Computed values

InGaZnO4 in P2/m, vacancy of Ga, Ga and Zn ordered in rows, charge -3, atom: Zn with 5 O at 1.96 to 2.09 Å, 3.0 Å from the defect by HSE06 ΔSCF on r2SCAN geometries (remark: such values missed their lab check, which had only other elements) → ΔEB(Zn 2p) relative to the perfect crystal -1.37 eV